crystal; system; functional; remark; result
clean ruthenium (0001) surface; "reaction Hf(NMe2)4 → Hf(NMe2)3* + NMe2* (Hf(NMe2)4 = tetrakis(dimethylamido)hafnium) at a full inhibitor layer of ethanol (bound by EtOH → C2H5O* + ½ H2; 5.7 per nm²), 1.57 nm² supercell"; rev-vdW-DF2//r2SCAN+rVV10; "not checked against measurements; from a constrained structure, not a true saddle; the inhibitors move aside, over an unknown barrier"; "energy of the transition state with respect to the separated reactants 2.40 eV; activation barrier from the adsorbed state 2.95 eV; change in transition-state energy due to the inhibitor (inhibited − uninhibited, most favorable site on each) 4.96 eV"
α-cristobalite SiO2(101) at a single-silanol coverage of 4.9 groups/nm²; "etch step (*O)3HfF + HCl(g) → (*O)2HfClF···*OH (HCl adding across the Hf-O back bond; Hf in place of the reacting Si atom), 1.63 nm² surface cell"; RPBE//r2SCAN+rVV10; r2SCAN+rVV10 missed its lab check on barriers; "energy of the transition state with respect to the infinitely separated reactants 0.28 eV; reverse activation barrier 0.42 eV"
P2O5-SiO2 glass with an atomic ratio Si:P of 8:1 (model composition Si32P4O74); reaction Si-O + HCl → Si-Cl + H-O of one molecule with one Si-O bond, lowest value found among bonds of this type; r2SCAN+rVV10; "barely checked against measurements; the glass is a bond-switching model; probably about 0.2 eV too low, to judge by coupled cluster on molecules"; E(TS) − E(free molecule) − E(empty glass) 0.58 eV
hydroxylated α-Al2O3(0001), with 5.1 terminal OH and 5.1 bridging OH per nm²; reaction O-H* + HfCl4 → O-HfCl3* + HCl (first ligand exchange), 1.37 nm² supercell; rev-vdW-DF2//r2SCAN+rVV10; "r2SCAN+rVV10 missed its lab check on barriers; a higher saddle may lie on the way"; "barrier height measured from the separated reactants -0.38 eV; reverse barrier from the adsorbed products 0.17 eV"
amorphous HfO2 with 6.7 OH per nm²; "reaction O-H* + HfCp(NMe2)3 → O-Hf(C5H5)(NMe2)2* + HNMe2 (HfCp(NMe2)3 = (cyclopentadienyl)tris(dimethylamido)hafnium) at a full inhibitor layer of butanethiol (bound by BuSH + OH* → C4H9S* + H2O; 3.3 per nm²), 1.19 nm² cell"; r2SCAN+rVV10; "not checked against measurements; one patch of a glass that a learned potential made"; "energy of the transition state with respect to the separated reactants 0.71 eV; activation barrier from the adsorbed state 1.55 eV; change in transition-state energy due to the inhibitor (inhibited − uninhibited, most favorable site on each) 2.44 eV; E(adsorbed products) − E(separated reactants) 0.02 eV; ΔE, separated reactants → separated products 0.04 eV"
clean platinum (111) surface; "reaction [C6H15O3Si]* + MoO2Cl2 → Cl* + [C6H15O3Si]MoO2Cl* at a full inhibitor layer of trimethoxy(propyl)silane (bound by Si(nPr)(OMe)3 → SiC6H15O3* + ½ H2; 1.8 per nm²), 1.67 nm² supercell"; rev-vdW-DF2//r2SCAN+rVV10; "not checked against measurements; the top may be a constrained point on the way into the layer"; energy of the transition state with respect to the separated reactants -0.10 eV
bare W(110); "reaction AlMe2(OiPr) → AlMe(OiPr)* + Me* (AlMe2(OiPr) = isopropoxodimethylaluminium) at a full inhibitor layer of acetylacetone (enol) (bound by Hacac → C5H7O2* + ½ H2; 2.7 per nm²), 1.48 nm² cell"; rev-vdW-DF2//r2SCAN+rVV10; "not checked against measurements; from a constrained structure, not a true saddle"; "energy of the transition state with respect to the separated reactants 0.65 eV; activation barrier from the adsorbed state 1.15 eV; change in transition-state energy due to the inhibitor (inhibited − uninhibited, most favorable site on each) 3.20 eV"
Si27C18O45H54 supercell representing low-k OSG (SiCOH) with 2 terminal methyls per 3 Si; reaction Si-CH3 + NH3 → Si-NH2 + CH4 of one molecule with one Si-CH3 bond, a single typical 1.84 Å bond between the attacked Si (bound to 3 O, 1 C) and the leaving C (bound to 3 H, 1 Si, angles to the bond 109°, 111°, 113°); rev-vdW-DF2 on r2SCAN+rVV10 geometries; "barely checked against measurements; the glass is a bond-switching model; probably about 0.2 eV too low, to judge by coupled cluster on molecules"; "E(TS) − E(free molecule) − E(empty glass) 2.23 eV; reaction barrier measured from the molecule's most stable state beside the bond 2.50 eV"
hydroxylated m-ZrO2(-111) surface (4.5 bridging OH/nm²); "reaction O-H* + Zr(NMe2)4 → O-Zr(NMe2)3* + HNMe2 (Zr(NMe2)4 = tetrakis(dimethylamido)zirconium) at a full inhibitor layer of acetic acid (bound by AcOH + OH* → C2H3O2* + H2O; 4.5 per nm²), less one molecule per cell,, 1.33 nm² supercell"; optB88-vdW//r2SCAN+rVV10; "not checked against measurements; an unconfirmed saddle"; "energy of the transition state with respect to the separated reactants -1.25 eV; activation barrier from the adsorbed state 0.04 eV; change in transition-state energy due to the inhibitor (inhibited − uninhibited, most favorable site on each) 1.09 eV"
TiN(100) (clean surface); "reaction Mo(NMe2)4 → C8H23MoN4* + H* (by C-H scission, on the surface's metal atoms; Mo(NMe2)4 = tetrakis(dimethylamido)molybdenum) at a full inhibitor layer of acetic acid (bound by AcOH → C2H3O2* + ½ H2; 5.6 per nm²), 1.78 nm² supercell"; r2SCAN+rVV10; "not checked against measurements; from a constrained structure, not a true saddle"; "energy of the transition state with respect to the separated reactants 2.83 eV; change in transition-state energy due to the inhibitor (inhibited − uninhibited, most favorable site on each) 5.80 eV"
amorphous Si3N4 surface with 4.3 NH2 nm⁻² and 4.3 NH nm⁻²; "reaction N-H* + Ru(tmm)(CO)3 → N-Ru(CO)3(tmm·H)* (Ru(tmm)(CO)3 = tricarbonyl(trimethylenemethane)ruthenium) at a full inhibitor layer of CF3COOH (bound by CF3COOH + NH2* → C2O2F3* + NH3; 3.4 per nm²), 1.16 nm² supercell"; ωB97M-V//r2SCAN+rVV10; "not checked against measurements; from a constrained structure, not a true saddle; its edge-sharing tetrahedra may be unusually reactive; one patch of a glass that a learned potential made; the slab has a lower form; the true top may be higher"; "energy of the transition state with respect to the separated reactants 1.72 eV; activation barrier from the adsorbed state 2.31 eV; change in transition-state energy due to the inhibitor (inhibited − uninhibited, most favorable site on each) 1.17 eV"
a-SiCN:H with 21 at.% H (modeled as Si46N32C26H28); reaction Si-N + H2O → Si-OH + H-N of one molecule with one Si-N bond, lowest value found among bonds of this type; rev-vdW-DF2 on r2SCAN+rVV10 geometries; "barely checked against measurements; the glass is a bond-switching model; this glass's gap and easiest reactions may be those of defects; probably about 0.2 eV too low, to judge by coupled cluster on molecules"; E(TS) − E(free molecule) − E(empty glass) 0.15 eV
bare C54-TiSi2(001); "reaction MoCl5 → MoCl4* + Cl* at a full inhibitor layer of acetylacetone (enol) (bound by Hacac → C5H7O2* + H*; 2.6 per nm²), less one molecule per cell,, 1.57 nm² cell"; optB88-vdW//r2SCAN+rVV10; "not checked against measurements; from a constrained structure, not a true saddle; the inhibitors move aside, over an unknown barrier; the slab has a lower form"; "energy of the transition state with respect to the separated reactants -5.14 eV; activation barrier from the adsorbed state 0.22 eV; change in transition-state energy due to the inhibitor (inhibited − uninhibited, most favorable site on each) 1.66 eV"
In2O3 (amorphous); reaction In-O + H2O → In-OH + H-O of one molecule with one In-O bond, attack on the In of an InO6 unit at one 2.02 Å bond chosen for a low saddle point, leaving O shared by 3 In at 98° and 138° to that bond; r2SCAN on r2SCAN+rVV10 geometries; "barely checked against measurements; a learned potential made the glass; other bonds change too; probably about 0.2 eV too low, to judge by coupled cluster on molecules; the search is unsure in glasses with a metal; the attacked bond doesn't fully break"; "E(TS) − E(free molecule) − E(empty glass) 0.33 eV; reaction barrier measured from the molecule's most stable state beside the bond 0.47 eV"
clean molybdenum (110) surface; "reaction Ru(EtCp)(dmpd) → C14H19Ru* + H* (by C-H scission; Ru(EtCp)(dmpd) = (2,4-dimethylpentadienyl)(ethylcyclopentadienyl)ruthenium), 1.12 nm² supercell"; RPBE//r2SCAN+rVV10; "r2SCAN+rVV10 missed its lab check on barriers; a lower path may exist"; energy of the transition state with respect to the separated reactants 0.00 eV
clean copper (111) surface; "reaction [C4H4N]* + HfCp(NMe2)3 → NMe2* + [C4H4N]Hf(C5H5)(NMe2)2* (HfCp(NMe2)3 = (cyclopentadienyl)tris(dimethylamido)hafnium) at a full inhibitor layer of pyrrole (bound by pyrrole → C4H4N* + ½ H2; 4.0 per nm²), less one molecule per cell,, 1.48 nm² supercell"; optB88-vdW//r2SCAN+rVV10; "not checked against measurements; from a constrained structure, not a true saddle"; "energy of the transition state with respect to the separated reactants -0.44 eV; activation barrier from the adsorbed state 0.86 eV"
amorphous Ta2O5 with 4.7 OH/nm²; "reaction Ru(tmm)(CO)3 → Ru(tmm)(CO)2* + CO (Ru(tmm)(CO)3 = tricarbonyl(trimethylenemethane)ruthenium) at a full inhibitor layer of trimethoxy(propyl)silane (bound by Si(nPr)(OMe)3 + H* → SiC5H13O2* + CH4O; 1.6 per nm²), less one molecule per cell,, 1.27 nm² supercell"; HSE06-D3(BJ)//r2SCAN+rVV10; "not checked against measurements; an unconfirmed saddle; one patch of a glass that a learned potential made; the slab has a lower form"; "energy of the transition state with respect to the separated reactants 0.86 eV; activation barrier from the adsorbed state 1.65 eV; change in transition-state energy due to the inhibitor (inhibited − uninhibited, most favorable site on each) 0.21 eV"
OH-containing amorphous SiO2 (OH/Si molar ratio 1/6, cell composition Si36O75H6); reaction Si-O + HF → Si-F + H-O of one molecule with one Si-O bond, one representative site, d(Si–O) = 1.61 Å, ∠Si–O–Si = 156°, attacked Si bound to 4 O, leaving O to 2 Si; r2SCAN+rVV10; "barely checked against measurements; the glass is a bond-switching model; probably about 0.2 eV too low, to judge by coupled cluster on molecules; the attacked bond doesn't fully break"; "E(TS) − E(free molecule) − E(empty glass) 1.00 eV; reaction barrier measured from the molecule's most stable state beside the bond 1.25 eV"